Simulation summary

1. Ca3GeN (Pm-3m), neutral N vacancy, 35-atom cell, from the pure elements: PBEsol defect formation energy 1.27 eV
2. ditungsten trinitride (W2N3) (Cm), neutral native W interstitial, W-rich limit, 30-atom supercell: HSE06 (remark: doubtful: it includes the strain energy of another functional's geometry) defect formation energy 1.86 eV
3. Zr4GaGeC2 (P-6m2), neutral native Zr interstitial, supercell size: 32 atoms, reference: pure elements: optB88-vdW (remark: doubtful: it includes the strain energy of another functional's geometry) defect formation energy 1.42 eV
4. La2Rh3Ge (R-3m), neutral antisite Rh on the Ge sublattice, supercell size: 24 atoms, reference: pure elements: PBEsol defect formation energy 1.05 eV
5. Cd4Al6O12S (I-43m), neutral missing Al atom, supercell size: 46 atoms, reference: pure elements: r²SCAN defect formation energy 13.95 eV
6. Hf4TiS10 (P-3m1), neutral missing S atom (site 3 of 5), supercell size: 45 atoms, reference: pure elements: r2SCAN+D3(BJ) defect formation energy 4.54 eV
7. IrNi8 (I4/mmm), neutral antisite Ir on the Ni sublattice (next to 1 Ir and 11 Ni), Ni-rich limit, 27-atom supercell: r²SCAN defect formation energy 0.01 eV
8. K2AgVCl6 (P-3m1), neutral missing Cl atom, supercell size: 30 atoms, reference: pure elements: SevenNet-0 (machine-learned potential) defect formation energy 1.70 eV
9. MgZn7O8 (C2), neutral missing O atom (site 2 of 4), supercell size: 32 atoms, reference: pure elements: PBEsol defect formation energy 3.76 eV
10. In2GaAl5N8 (Cm), neutral N vacancy (site 8 of 8), 32-atom cell, from the pure elements: LDA (remark: doubtful: it includes the strain energy of another functional's geometry) defect formation energy 4.99 eV
11. PtPd8As2 (P-1), neutral missing Pd atom (next to 3 As, 8 Pd and 2 Pt), supercell size: 33 atoms, reference: pure elements: r2SCAN+D3(BJ) (remark: doubtful: it includes the strain energy of another functional's geometry) defect formation energy 1.17 eV
12. IrCuZn6 (Pmm2), neutral antisite Ir on the Zn sublattice (site 3 of 4), supercell size: 32 atoms, reference: pure elements: r2SCAN+SOC (remark: doubtful: it includes the strain energy of another functional's geometry) defect formation energy 0.12 eV